According to DFT (PBEsol), Zn at the Σ3 (112)[1-10] symmetric tilt grain boundary in fcc Rh (1.41 solute atoms per nm²) (remark: the same calculation in r2SCAN missed its lab check) has a solute segregation energy from its most stable site in bulk Rh to the most favourable segregation site (negative for exothermic segregation) of -0.14 eV.